Calculated properties

## O vacancy close to the interface of a HfO2/SiO2 gate stack on Si0.75Ge0.25(001) biaxially strained to match Si, 2.6 Å into the amorphous SiO2 from interface 1, the upper (001) face of Si0.75Ge0.25 against SiO2, total charge 0, reaction: among the atoms of Si-Si + HF, a step that breaks F-H and forms Hf-O, O-Hf, Si-H and Si-F
r2SCAN meta-GGA results
remark: one path at one site in one model; the reactants have a lower arrangement; not checked against measurements
formation energy of the initial state from the neutral site and gas-phase HF: 0.22 eV

## regular Ga–O bond, near-interface, Al2O3 on GaN(0001), 0.1 Å into the amorphous Al2O3 from interface 1, the Ga face, (0001), of GaN against Al2O3, total charge 0, reaction: among the atoms of Ga-O + HF, a step that breaks Ga-O, Al-F, O-H and Al-F and forms Ga-F, O-H, O-Al and O-Al
HISS results
remark: one path at one site in one model; not checked against measurements
formation energy of the initial state from the neutral site and gas-phase HF: -1.00 eV
formation energy of the final state from the neutral site and gas-phase HF: 0.28 eV